SnCaZn2Hf4O12 (space group Immm)
functional: PBEsol
mean bond length at the Ca site for 4-fold coordination: 2.256 Å